We ran r²SCAN with HSE06 band edges on As on S's site in SrS3 (P-421m) (site 2c at 0 0.5 0.19) (remark: further charges may be stable) and found that its full width at half maximum of the emission band at 300 K for hole capture at charge -1 is 0.38 eV.

When a (100) slab of Sc2Pt2In (No. 127) (half a layer of In termination above Pt) is calculated with r²SCAN, the work function φ is 4.1 eV.

We ran r²SCAN with HSE06 band edges on fluorine substituting for selenium (F_Se) in ordered Cd0.125Zn0.875Se (No. 216) (site 16e, (x, y, z) = (0.87, 0.87, 0.87), μ limit with the lowest defect E_form) and found that its formation energy for EF in the middle of the band gap is 0.82 eV.

We ran r²SCAN with HSE06 band edges on an oxygen vacancy (V_O) in beta-boric oxide (No. 36) (4a site at (0, 0.25, 0.93)) (remark: further charges may be stable) and found that its no. of unpaired electrons for defect charge +2 is 0.00, its no. of unpaired electrons for defect charge 0 is 0.00 and its no. of unpaired electrons for defect charge -1 is 1.